Computed values

Task: estimate the rVV10 result for ordered Si0.75Ge0.25S (space group Cm).
Answer: density 2.578 g/cm³, mean distance to the nearest neighbour 2.188 Å, lattice constant a 6.782 Å, lattice constant b 8.075 Å, lattice constant c 6.918 Å and β of the conventional cell 104.2 °

Task: estimate the DFT-PBEsol result for In2Cu4TiMg (space group P4/mmm).
Answer: phonon-limited resistivity at 300 K 19.0 μΩ cm